Calculated properties

hexagonal La2O3 (P-3m1), Sc on La's site, charge -1, spin 1/2, about Cs symmetry, nucleus: La with 7 O at 2.33 to 2.77 Å, 6.73 Å from the atom with the most spin, mean of 2 alike; DD-PBE0 on HSE06 geometries (remark: hardly checked against measurements for such a metal; the cell is far too small for this state; the orbital term is left out, and may be large; the isotropic part lacks core polarization); isotropic HFCC for lanthanum-139 14.0 MHz; ¹³⁹La dipolar hyperfine term A_dip (A∥ = A_iso + 2A_dip) -0.25 MHz